Computed values

a-InGaZnO (In:Ga:Zn = 2:2:1), H atom (of a hydroxyl; nearest O at 0.986 and 1.88 Å; its O has Zn at 2.05 Å (which has 4 O), In at 2.21 Å (5 O), Zn at 2.21 Å (5 O)) at interstitial H (charge -1; as a hydroxyl; nearest metals Zn at 2.5 Å, In at 2.7 Å, In at 2.8 Å, Ga at 2.9 Å and Zn at 2.9 Å) by r2SCAN (remark: such values missed their lab check, which had only other elements; a learned potential made the glass; it may ionize in a larger cell; metals trap two of the electrons, and in HSE06 such forms are almost never as stable as charge +1; includes a lasting rearrangement of the glass) => ²H quadrupole coupling C_Q (eQV_zz/h) 0.235 MHz, electric-field-gradient (EFG) asymmetry η 0.05
bare Mo(110), N atom (in NH2; bonded to 2 H, and to 2 Mo of the surface; one of 2 alike) of the adsorbed product of the step N2H4 → NH2* + NH2* (N2H4 dissociates at its N-N bond), coverage 0.89 per nm² by r²SCAN+rVV10 (remark: the product may have lower forms) => d(N–H) 1.02 Å, d_min(N_ads–Mo_surf) 2.16 Å, length of the longest bond from nitrogen to surface molybdenum 2.18 Å, vertical distance above the highest heavy atom of the adsorbate-free surface 1.8 Å